DFT results

When an O atom (bonded to 3 Ga; 3.66 Å from the defect) at interstitial H (charge -1; as a hydroxyl; nearest metals Ga at 2.3 Å, Zn at 2.5 Å, Ga at 2.7 Å, Zn at 2.8 Å and Ga at 2.9 Å) in amorphous gallium zinc oxide with an atomic Ga:Zn ratio of 2:1 is calculated with HSE06 on r2SCAN geometries (remark: such values missed their lab check; a learned potential made the glass; metals trap two of the electrons), the C_Q (e²qQ/h) of ¹⁷O is 4.06 MHz.